GGA-PBE gives a neutral Zr vacancy in ZrMoSi (space group Fmmm) (24-atom cell, from the pure elements) an E_form of 1.8 eV.

SevenNet-0 (machine-learned potential) gives neutral Sc_Ta in TaScO4 (space group Cmmm, No. 65) (-1.6% equibiaxial strain parallel to (001) ({001} of the underlying tetragonal lattice), 24-atom simulation cell, pure elements as reservoirs) an E_form of 3.4 eV.

MACE-MPA-0+D3(BJ) (machine-learned potential) predicts that MgZn5O6 (space group R3) has a bulk elastic modulus of 138 GPa.

vdW-DF-C09 gives Y2Al3InN6 (space group C2/m) (remark: doubtful: it includes the strain energy of another functional's geometry) a ΔE_f of -1.4 eV/atom.